α-cristobalite SiO2(101) with 4.9 Si-H per nm², etch step (*O)3SiH + HCl(g) → (*O)3SiCl + H2(g) (HCl replacing H), lateral cell size: 1.63 nm²; HSE06-D3(BJ)//r2SCAN+rVV10; calculated electronic gap of the starting thin slab model, counting surface states 8.43 eV; slab valence band maximum (VBM) including surface states, relative to vacuum, before reaction -8.94 eV; pre-reaction lowest unoccupied energy level of the slab with respect to vacuum -0.51 eV; calculated thin-slab band gap including surface states at the transition state 6.73 eV; calculated thin-slab band gap including surface states after the reaction step and removal of any gaseous product 8.40 eV; E_HOMO − E_vac of the slab (after the step, any gaseous product desorbed) -9.02 eV
F-terminated Si(100)-(2×1) (one F per dimer atom), etch step Cl2(g) → Cl (on a further Si) + Cl (on a further Si), with the surface's Si-Si parted (the first reaction of Cl2 near the Si-Si back bond of (*Si)SiF3; once the site has reacted with 2 F2), lateral cell size: 1.18 nm²; HSE06-D3(BJ)//r2SCAN+rVV10 (remark: its k-points omit Γ, so the gap may be too wide); calculated electronic gap of the starting thin slab model, counting surface states 2.08 eV; slab valence band maximum (VBM) including surface states, relative to vacuum, before reaction -7.27 eV; pre-reaction lowest unoccupied energy level of the slab with respect to vacuum -5.18 eV; calculated thin-slab band gap including surface states at the transition state 1.85 eV; calculated post-reaction thin-slab bandgap (products adsorbed, surface states included) 2.14 eV